Computed values

PBEsol predicts that O3 Sn1 Sr1 in C2/m (remark: without LO-TO splitting) has a highest Γ-point phonon frequency of 679 1/cm.
PBEsol predicts that Al1 As1 Ga1 In1 P2 in C222₁ has an empirically estimated Vickers hardness of 5.985 GPa, a longitudinal sound velocity vl (polycrystalline) of 5.460 km/s, an isotropic aggregate VS of 3.051 km/s and a θD^el of 357.4 K.
PBEsol+DMFT gives N1 Ti1 V1 in P4/nmm a calculated Eg of 0.00 eV.
vdW-DF gives Mg2Pd3Sb in P-3m1 a density of electronic states g(E) within roughly 0.2 eV on either side of the Fermi level of 0.344 states/eV per atom.
PBEsol predicts that Au1 Cs1 Mg1 Te2 in Cmme (under biaxial strain of -1.5% in the (010) plane) (remark: without LO-TO splitting) has a highest Γ-point phonon frequency of 287 1/cm.
evGW0@r²SCAN gives Ba4 O5 Pb1 in I4 (under biaxial strain of +1% in the (001) plane) a calculated Eg of 3.59 eV.
r2SCAN gives Cr1 Ru1 Ta2 in Fm3̄m (in the unit cell of Ta₂WRu) a magnetic moment per atom of 0.00 μB per atom.
PBEsol predicts that Br4 Hf1 I2 Rb2 in C2/m (uniaxially strained by -1.2% along [010]) has a calculated minimum direct band gap of 2.749 eV.
LDA predicts that InAlGa2As4 in I-4 has a mixing enthalpy with respect to I4̄2m InGa₃As₄ and I4̄2m InAl₃As₄ of 1.617 meV/atom and a highest Γ-point phonon frequency of the simulation cell of 346.6 1/cm.
HSE06 gives Al2 Cu1 Pd1 Sc2 in C2/m an E_f of -0.70 eV atom⁻¹.
MACE-MPA-0+D3(BJ) (machine-learned potential) gives Bi2 Cu2 O2 S1 Se1 in P4mm a polycrystalline shear modulus in the Voigt-Reuss-Hill approximation of 34.14 GPa, a Hill-averaged Young's modulus of 91.12 GPa, an elastic stiffness coefficient c11 of 155.9 GPa, an elastic stiffness coefficient c12 of 75.92 GPa, an elastic stiffness coefficient c13 of 67.65 GPa and an elastic stiffness coefficient c33 of 109.3 GPa.
PBEsol predicts that TaPt6Si4 in P-6m2 has a calculated Eg of 0.00 eV.